First-principles data

Compound	Symmetry	Case	Method	Remark	Result
Ba2STe	R-3m	+0.75% biaxial strain in the (0001) plane	WC	-	computed energy band gap 1.58 eV
BaLi2Se2	I4/mmm	-	PBE	-	Voigt–Reuss–Hill shear modulus 21.48 GPa; isotropic Young's modulus in the Voigt–Reuss–Hill (VRH) scheme 54.09 GPa; elastic modulus C11 84.29 GPa; elastic modulus C12 8.13 GPa; elastic modulus C13 21.28 GPa
Hf1 Pb1 Pd1	Cmcm	at a pressure of 10 GPa	CHGNet 0.3.0 (machine-learned potential)	-	average volume per atom 18.9 Å3/atom
Ni4GeSi3	Pm	+2.25% shear strain between [001] and [100]	r2SCAN	-	average DOS within approximately ±0.2 eV of the Fermi level 0.281 states/eV per atom
Mo2 S5 Se3 Ta2	Pm	(001) biaxial strain, ε = +1%	PBE	doubtful	average DOS within approximately ±0.4 eV of the Fermi level 0.448 states/eV per atom
ordered Hf0.5Zr0.5O2	P-4m2	-	CHGNet 0.3.0 (machine-learned potential)	without LO-TO splitting	highest Γ-point phonon frequency 589 1/cm
Se1 Te1 W1	-	2D slab, uniaxially strained in-plane by +2%, normal to a shortest lattice vector, remaining dimensions unchanged	PBEsol	-	CBM effective mass 0.31 mₑ
vacancy-ordered double perovskite potassium hexabromostannate	Fm-3m	(001) biaxial strain, ε = -1.6%	r2SCAN	-	CBM effective mass 0.33 mₑ
Mg3CdZn2O6	Cm	-	MACE-MPA-0 (machine-learned potential)	-	ΔEf -2.09 eV per atom
copper (Cu)	I4/mmm	-	GFN1-xTB (tight binding)	-	energy difference ΔE with respect to the P63/mmc phase 16.45 meV atom⁻¹
Cu1 Sb2 Si1	P4/mmm	at a pressure of 4 GPa	PBEsol	-	average volume per atom 18.6 Å3/atom
Cs1 Na1 Te1	P4/nmm	-	PBEsol	-	CBM effective mass 0.26 mₑ
Cl4 Pb1 Sr1	R-3m	ε_[11-20] = +1.5%, uniaxial	PBE	-	ΔE vs. the undeformed cell 0.505 meV atom⁻¹; uniaxial stress σ (positive in tension) 0.371 GPa
Pt1 Se4 Ta1	P2/m	at a pressure of 6 GPa	PBE+D3(BJ)	-	average volume per atom 19.6 Å3/atom
In2AsSb	P-4m2	-	MACE-MPA-0 (machine-learned potential)	-	Voigt–Reuss–Hill shear modulus 18.38 GPa; isotropic Young's modulus in the Voigt–Reuss–Hill (VRH) scheme 48.57 GPa; elastic modulus C11 75.84 GPa; elastic modulus C12 22.95 GPa; elastic modulus C13 38.11 GPa; elastic modulus C33 58.37 GPa
PbZnSeTe	R3m	-	PBE	-	ΔEf -0.36 eV per atom
Pb2CuTeO6	I4/m	-	PBE	-	largest on-site spin moment 0.719 μ_B
Mo1 S1 Se1	P-6m2	ε_[11-20] = -1.5%, uniaxial	PBE+D3(BJ)	-	average volume per atom 18.2 Å3/atom
Ir1 Mo2 Si4 Zr1	Pm	-	r2SCAN	-	average DOS within approximately ±0.2 eV of the Fermi level 0.496 states/eV per atom; spin polarization near EF -12.15 %; largest on-site spin moment 0.562 μ_B
Bi5 Cd1	P-62m	at a pressure of 6 GPa	PBEsol	-	cell parameter a 5.824 Å; lattice constant c 5.448 Å; mass density 12.01 g/cm^3; average nearest-neighbor distance ⟨dNN⟩ 3.254 Å; ⟨dNN⟩ (Cd site, 12-fold coordination) 3.323 Å
ordered Sn0.25Ge0.75Se	P-1	-	rev-vdW-DF2	-	mass density 5.521 g/cm^3; average nearest-neighbor distance ⟨dNN⟩ 2.618 Å; cell parameter a 5.946 Å; length of lattice vector b 5.949 Å; lattice constant c 11.81 Å
Al1 As1 Ga1 N1	P3m1	(0001) biaxial strain, ε = -2.4%	PET-MAD-S 1.6 (machine-learned potential)	-	ΔE vs. the undeformed cell 11.02 meV atom⁻¹; direction-averaged in-plane stress σip (positive for tension) -4.612 GPa
Cu3 Ni1 Pt2	P-3m1	(0001) biaxial strain, ε = +2%	PBE	-	cell parameter a 2.745 Å; lattice constant c 12.51 Å; mass density 13.01 g/cm^3; average nearest-neighbor distance ⟨dNN⟩ 2.587 Å; shortest bond length from Ni to its first coordination sphere 2.634 Å; distance from nickel to the furthest atom in its first coordination sphere 2.745 Å
Co1 Hf1 P1 Zr1	P2_1/m	ε_[100] = -1.5%, uniaxial	PET-OMat-S (machine-learned potential)	-	ΔE vs. the undeformed cell 2.202 meV atom⁻¹; uniaxial stress σ (positive in tension) -2.852 GPa